Simulation summary

Task: estimate the r²SCAN result for Ag1 Cu1 Si1 Te4 Zn1 (C2, #5) (remark: doubtful: it includes the strain energy of another functional's geometry).
Answer: ΔH_mix relative to Cu2ZnSiTe4 (I-42m) and Ag2ZnSiTe4 (I-42m) 4.061 meV per atom